When fluorite-type nickel disilicide(1 1 0) surface (3.8 Å film) is calculated with r²SCAN (remark: doubtful: it includes the strain energy of another functional's geometry), the surface energy per unit area is 1.37 J/m². When the (1 0 0) surface plane of CoNiGe2 (cobalt nickel germanide) in Pmn21 (5.1 Å film) is calculated with PBE, the surface energy per unit area is 1.56 J/m².